Compound & Symmetry & Case & Method & Result \\
\hline
rock-salt silver chloride & - & +1% biaxial strain in the (001) plane & PET-MAD-S 1.6 (machine-learned potential) & E(ε) − E(0) 0.794 meV atom⁻¹; direction-averaged in-plane stress σip (positive for tension) 0.568 GPa \\
Mg2InVO6 & Cc, #9 & +1% biaxial strain in the (001) plane & PET-OMAD-S (machine-learned potential) & E(ε) − E(0) 1.168 meV atom⁻¹; direction-averaged in-plane stress σip (positive for tension) 1.548 GPa \\
tantala & Cmmm, #65 & +2% biaxial strain in the (100) plane & PET-MAD-S 1.6 (machine-learned potential) & E(ε) − E(0) 15.83 meV atom⁻¹; direction-averaged in-plane stress σip (positive for tension) 8.889 GPa \\
Ba2ZrTiO6 & P4/mmm & +0.75% shear strain between [001] and [100] & rigid-ion Morse (force field) & E(ε) − E(0) 0.245 meV atom⁻¹; shear stress σs 0.759 GPa \\